First-principles data

alpha-titanium monoxide, at 600 K / r²SCAN+U / κ$_{lat}$ (a axis) 10 W m⁻¹ K⁻¹ / lattice thermal conductivity κ$_{l}$ in the b direction 10 W m⁻¹ K⁻¹ / c-axis lattice thermal conductivity 8.7 W m⁻¹ K⁻¹
La2Si2O7 in P1, at 300 K / r2SCAN / κ$_{lat}$ (a axis) 2.4 W m⁻¹ K⁻¹ / lattice thermal conductivity κ$_{l}$ in the b direction 2.0 W m⁻¹ K⁻¹ / c-axis lattice thermal conductivity 1.8 W m⁻¹ K⁻¹
Ag$_{3}$CuIn$_{4}$Te$_{8}$ in #81, at 300 K / r²SCAN+rVV10 / lattice thermal conductivity κ$_{L}$ 1.7 W m⁻¹ K⁻¹ / isotopically pure lattice thermal conductivity 1.7 W m⁻¹ K⁻¹ / lattice thermal conductivity κ$_{L}$ for 100 nm grains 0.96 W m⁻¹ K⁻¹ / lattice heat diffusivity 1.3 mm²/s / C$_{V}$ 1.24 MJ/(m³ K) / C$_{v}$-weighted anharmonic phonon linewidth as % of frequency 3.7
AgPdInO$_{4}$ in #74, at 300 K / r2SCAN / κ$_{lat}$ (a axis) 5.1 W m⁻¹ K⁻¹ / lattice thermal conductivity κ$_{l}$ in the b direction 4.0 W m⁻¹ K⁻¹ / c-axis lattice thermal conductivity 2.8 W m⁻¹ K⁻¹
Cu2CdSiTeS3 in Cm, at 300 K / r2SCAN / κ$_{lat}$ (a axis) 3.8 W m⁻¹ K⁻¹ / lattice thermal conductivity κ$_{l}$ in the b direction 3.4 W m⁻¹ K⁻¹ / c-axis lattice thermal conductivity 3.4 W m⁻¹ K⁻¹
FeV(PO$_{4}$)$_{2}$F$_{2}$ in #2, at 300 K / r²SCAN+U / lattice thermal conductivity κ$_{L}$ 5.9 W m⁻¹ K⁻¹ / isotopically pure lattice thermal conductivity 5.9 W m⁻¹ K⁻¹ / lattice thermal conductivity κ$_{L}$ for 100 nm grains 4.4 W m⁻¹ K⁻¹ / lattice heat diffusivity 2.4 mm²/s / C$_{V}$ 2.41 MJ/(m³ K) / C$_{v}$-weighted anharmonic phonon linewidth as % of frequency 2.0
Sr$_{3}$ScP$_{3}$ in #62, at 600 K / r²SCAN+rVV10 / κ$_{lat}$ (a axis) 0.84 W m⁻¹ K⁻¹ / lattice thermal conductivity κ$_{l}$ in the b direction 1.7 W m⁻¹ K⁻¹ / c-axis lattice thermal conductivity 1.1 W m⁻¹ K⁻¹
Ca$_{2}$LuNbO$_{6}$ in #14, at 600 K / r2SCAN / lattice thermal conductivity κ$_{L}$ 1.8 W m⁻¹ K⁻¹ / isotopically pure lattice thermal conductivity 1.8 W m⁻¹ K⁻¹ / lattice thermal conductivity κ$_{L}$ for 100 nm grains 1.7 W m⁻¹ K⁻¹ / lattice heat diffusivity 0.60 mm²/s / C$_{V}$ 3.04 MJ/(m³ K) / C$_{v}$-weighted anharmonic phonon linewidth as % of frequency 7.0
EuPS$_{3}$ in #14, at 300 K / r2SCAN / lattice thermal conductivity κ$_{L}$ 1.6 W m⁻¹ K⁻¹ / isotopically pure lattice thermal conductivity 1.6 W m⁻¹ K⁻¹ / lattice thermal conductivity κ$_{L}$ for 100 nm grains 1.0 W m⁻¹ K⁻¹ / lattice heat diffusivity 1.1 mm²/s / C$_{V}$ 1.54 MJ/(m³ K) / C$_{v}$-weighted anharmonic phonon linewidth as % of frequency 2.5
magnesium orthostannate in #55, at 600 K / r2SCAN / κ$_{lat}$ (a axis) 4.5 W m⁻¹ K⁻¹ / lattice thermal conductivity κ$_{l}$ in the b direction 4.2 W m⁻¹ K⁻¹ / c-axis lattice thermal conductivity 6.2 W m⁻¹ K⁻¹
Hf3Pd4Bi2Sb2 in I-42m, at 600 K / r2SCAN / lattice thermal conductivity κ$_{L}$ 2.9 W m⁻¹ K⁻¹ / isotopically pure lattice thermal conductivity 2.9 W m⁻¹ K⁻¹ / lattice thermal conductivity κ$_{L}$ for 100 nm grains 1.8 W m⁻¹ K⁻¹ / lattice heat diffusivity 1.6 mm²/s / C$_{V}$ 1.76 MJ/(m³ K) / C$_{v}$-weighted anharmonic phonon linewidth as % of frequency 1.8
La$_{2}$MnAgAs$_{2}$O$_{2}$ in #115, at 600 K / r2SCAN (remark: metallic, and in good metals electrons carry most of the heat; the lattice part leaves out scattering by electrons, so may be too high) / lattice thermal conductivity κ$_{L}$ 1.6 W m⁻¹ K⁻¹ / isotopically pure lattice thermal conductivity 1.6 W m⁻¹ K⁻¹ / lattice thermal conductivity κ$_{L}$ for 100 nm grains 1.4 W m⁻¹ K⁻¹ / lattice heat diffusivity 0.79 mm²/s / C$_{V}$ 2.07 MJ/(m³ K) / C$_{v}$-weighted anharmonic phonon linewidth as % of frequency 7.1
KHo$_{2}$CuSe$_{4}$ in #63, at 600 K / r²SCAN+rVV10 / lattice thermal conductivity κ$_{L}$ 1.1 W m⁻¹ K⁻¹ / isotopically pure lattice thermal conductivity 1.1 W m⁻¹ K⁻¹ / lattice thermal conductivity κ$_{L}$ for 100 nm grains 0.91 W m⁻¹ K⁻¹ / lattice heat diffusivity 0.66 mm²/s / C$_{V}$ 1.66 MJ/(m³ K) / C$_{v}$-weighted anharmonic phonon linewidth as % of frequency 4.9
MnCr$_{2}$Se$_{2}$S$_{2}$ in #216, at 300 K / r2SCAN / lattice thermal conductivity κ$_{L}$ 11 W m⁻¹ K⁻¹ / isotopically pure lattice thermal conductivity 11 W m⁻¹ K⁻¹ / lattice thermal conductivity κ$_{L}$ for 100 nm grains 4.6 W m⁻¹ K⁻¹ / lattice heat diffusivity 5.8 mm²/s / C$_{V}$ 1.89 MJ/(m³ K) / C$_{v}$-weighted anharmonic phonon linewidth as % of frequency 0.64
La$_{4}$MnOS$_{6}$ in #186, at 300 K / r2SCAN / κ$_{lat}$ (a axis) 0.52 W m⁻¹ K⁻¹ / lattice thermal conductivity κ$_{l}$ in the b direction 0.52 W m⁻¹ K⁻¹ / c-axis lattice thermal conductivity 0.73 W m⁻¹ K⁻¹
barium manganite in #185, at 300 K / r²SCAN+U / lattice thermal conductivity κ$_{L}$ 13 W m⁻¹ K⁻¹ / isotopically pure lattice thermal conductivity 13 W m⁻¹ K⁻¹ / lattice thermal conductivity κ$_{L}$ for 100 nm grains 10 W m⁻¹ K⁻¹ / lattice heat diffusivity 5.4 mm²/s / C$_{V}$ 2.33 MJ/(m³ K) / C$_{v}$-weighted anharmonic phonon linewidth as % of frequency 1.8
Ba$_{4}$In$_{2}$Se$_{2}$S$_{5}$ in #127, at 300 K / r²SCAN+rVV10 / κ$_{lat}$ (a axis) 1.4 W m⁻¹ K⁻¹ / lattice thermal conductivity κ$_{l}$ in the b direction 1.4 W m⁻¹ K⁻¹ / c-axis lattice thermal conductivity 1.4 W m⁻¹ K⁻¹
ZnAl$_{4}$S$_{7}$ in #31, at 300 K / r²SCAN+rVV10 / lattice thermal conductivity κ$_{L}$ 3.3 W m⁻¹ K⁻¹ / isotopically pure lattice thermal conductivity 3.3 W m⁻¹ K⁻¹ / lattice thermal conductivity κ$_{L}$ for 100 nm grains 2.1 W m⁻¹ K⁻¹ / lattice heat diffusivity 2.2 mm²/s / C$_{V}$ 1.45 MJ/(m³ K) / C$_{v}$-weighted anharmonic phonon linewidth as % of frequency 1.3
double perovskite NiMnIn$_{2}$O$_{6}$, at 300 K / r²SCAN+U / lattice thermal conductivity κ$_{L}$ 3.4 W m⁻¹ K⁻¹ / isotopically pure lattice thermal conductivity 3.4 W m⁻¹ K⁻¹ / lattice thermal conductivity κ$_{L}$ for 100 nm grains 2.5 W m⁻¹ K⁻¹ / lattice heat diffusivity 1.1 mm²/s / C$_{V}$ 3.06 MJ/(m³ K) / C$_{v}$-weighted anharmonic phonon linewidth as % of frequency 3.7
MnCr$_{2}$TeO$_{8}$ in #65, at 300 K / r²SCAN+U / κ$_{lat}$ (a axis) 36 W m⁻¹ K⁻¹ / lattice thermal conductivity κ$_{l}$ in the b direction 26 W m⁻¹ K⁻¹ / c-axis lattice thermal conductivity 48 W m⁻¹ K⁻¹
open-framework silicon (Si24), at 300 K / r2SCAN / κ$_{lat}$ (a axis) 93 W m⁻¹ K⁻¹ / lattice thermal conductivity κ$_{l}$ in the b direction 66 W m⁻¹ K⁻¹ / c-axis lattice thermal conductivity 36 W m⁻¹ K⁻¹ [measured: Si (Fd-3m): thermal conductivity = 145 W/(m K); Si (diamond, Fd-3m): thermal conductivity = 156 W/(m K) (293 K)]
MnV$_{4}$Se$_{8}$ in #216, at 600 K / r2SCAN / lattice thermal conductivity κ$_{L}$ 3.4 W m⁻¹ K⁻¹ / isotopically pure lattice thermal conductivity 3.4 W m⁻¹ K⁻¹ / lattice thermal conductivity κ$_{L}$ for 100 nm grains 2.1 W m⁻¹ K⁻¹ / lattice heat diffusivity 1.8 mm²/s / C$_{V}$ 1.92 MJ/(m³ K) / C$_{v}$-weighted anharmonic phonon linewidth as % of frequency 2.4
Mg$_{2}$CdTe$_{3}$ in #9, at 300 K / r²SCAN+rVV10 / κ$_{lat}$ (a axis) 4.6 W m⁻¹ K⁻¹ / lattice thermal conductivity κ$_{l}$ in the b direction 4.3 W m⁻¹ K⁻¹ / c-axis lattice thermal conductivity 4.7 W m⁻¹ K⁻¹
Ca$_{6}$GaN$_{5}$ in #193, at 300 K / r2SCAN / κ$_{lat}$ (a axis) 3.4 W m⁻¹ K⁻¹ / lattice thermal conductivity κ$_{l}$ in the b direction 3.4 W m⁻¹ K⁻¹ / c-axis lattice thermal conductivity 4.2 W m⁻¹ K⁻¹
BaCuO2(O2) in P-1, at 300 K / r2SCAN / κ$_{lat}$ (a axis) 2.5 W m⁻¹ K⁻¹ / lattice thermal conductivity κ$_{l}$ in the b direction 2.8 W m⁻¹ K⁻¹ / c-axis lattice thermal conductivity 2.4 W m⁻¹ K⁻¹
Cs$_{3}$GdSb$_{2}$O$_{6}$ in #164, at 300 K / r2SCAN / κ$_{lat}$ (a axis) 2.8 W m⁻¹ K⁻¹ / lattice thermal conductivity κ$_{l}$ in the b direction 2.8 W m⁻¹ K⁻¹ / c-axis lattice thermal conductivity 1.0 W m⁻¹ K⁻¹
Ba$_{2}$Ag$_{2}$NpS$_{5}$ in #12, at 300 K / r²SCAN+rVV10 / lattice thermal conductivity κ$_{L}$ 1.6 W m⁻¹ K⁻¹ / isotopically pure lattice thermal conductivity 1.6 W m⁻¹ K⁻¹ / lattice thermal conductivity κ$_{L}$ for 100 nm grains 1.1 W m⁻¹ K⁻¹ / lattice heat diffusivity 1.0 mm²/s / C$_{V}$ 1.56 MJ/(m³ K) / C$_{v}$-weighted anharmonic phonon linewidth as % of frequency 3.4
germanium disulfide in #72, at 300 K / r²SCAN+rVV10 / lattice thermal conductivity κ$_{L}$ 6.8 W m⁻¹ K⁻¹ / isotopically pure lattice thermal conductivity 7.1 W m⁻¹ K⁻¹ / lattice thermal conductivity κ$_{L}$ for 100 nm grains 5.2 W m⁻¹ K⁻¹ / lattice heat diffusivity 4.8 mm²/s / C$_{V}$ 1.41 MJ/(m³ K) / C$_{v}$-weighted anharmonic phonon linewidth as % of frequency 2.1
Mg$_{2}$Ge$_{2}$As$_{3}$P in #5, at 300 K / r2SCAN / lattice thermal conductivity κ$_{L}$ 14 W m⁻¹ K⁻¹ / isotopically pure lattice thermal conductivity 15 W m⁻¹ K⁻¹ / lattice thermal conductivity κ$_{L}$ for 100 nm grains 6.0 W m⁻¹ K⁻¹ / lattice heat diffusivity 9.1 mm²/s / C$_{V}$ 1.57 MJ/(m³ K) / C$_{v}$-weighted anharmonic phonon linewidth as % of frequency 0.75
half-Heusler VRuSb in F-43m, at 300 K / r2SCAN / lattice thermal conductivity κ$_{L}$ 17 W m⁻¹ K⁻¹ / isotopically pure lattice thermal conductivity 17 W m⁻¹ K⁻¹ / lattice thermal conductivity κ$_{L}$ for 100 nm grains 9.6 W m⁻¹ K⁻¹ / lattice heat diffusivity 7.9 mm²/s / C$_{V}$ 2.12 MJ/(m³ K) / C$_{v}$-weighted anharmonic phonon linewidth as % of frequency 0.61
NiRhTeO$_{6}$ in #102, at 300 K / r²SCAN+U / lattice thermal conductivity κ$_{L}$ 29 W m⁻¹ K⁻¹ / isotopically pure lattice thermal conductivity 29 W m⁻¹ K⁻¹ / lattice thermal conductivity κ$_{L}$ for 100 nm grains 15 W m⁻¹ K⁻¹ / lattice heat diffusivity 10 mm²/s / C$_{V}$ 2.84 MJ/(m³ K) / C$_{v}$-weighted anharmonic phonon linewidth as % of frequency 0.77
chromium diselenide in #160, at 300 K / r²SCAN+rVV10 / κ$_{lat}$ (a axis) 39 W m⁻¹ K⁻¹ / lattice thermal conductivity κ$_{l}$ in the b direction 39 W m⁻¹ K⁻¹ / c-axis lattice thermal conductivity 2.4 W m⁻¹ K⁻¹